With DFT-r2SCAN, we obtain for monoclinic InGaSSe2 (Cc) ((010)-plane biaxial strain: -1.5%) a calculated smallest direct gap of 1.559 eV.

Calculations on rhombohedral LiIrSSe (R3m) with DFT-HSE06 yield a calculated smallest direct gap of 1.943 eV.

Calculations on NaAu3HfTe4 (P-43m) with DFT-r2SCAN yield a calculated smallest direct gap of 1.077 eV.

With GW (G₀W₀@r²SCAN), we obtain for CsLiWO4 (I-4) a calculated smallest direct gap of 6.901 eV.